Mn6Fe3Se10 in P2 by DFT (r2SCAN) -> largest atomic moment 4.17 μB, magnetisation 0.10 T
Fe4Ni5Ge3 in No. 123 by DFT (r2SCAN) -> volume 11.7 Å³/atom
AgAu in No. 166 by DFT (r2SCAN) -> bulk modulus 129 GPa
MoPt in Pmma by DFT-PBE -> volume 15.4 Å³/atom
ordered PdBr0.5Cl1.5 in No. 1 by r2SCAN+rVV10 -> formation energy -0.59 eV/atom
YSF in No. 166 by DFT-PBE -> net magnetic moment 0.00 μB/atom
LiMnF4 in No. 14 by G0W0@HSE06 -> least direct gap within one spin by G0W0 from HSE06 6.23 eV, splitting of the conduction edge between the spins by G0W0 from HSE06 1.40 eV, band gap by G0W0 from HSE06 6.13 eV, splitting of the valence edge between the spins by G0W0 from HSE06 2.61 eV
HgPtSe3 in R-3 by hybrid DFT (HSE06) -> calculated band gap 1.13 eV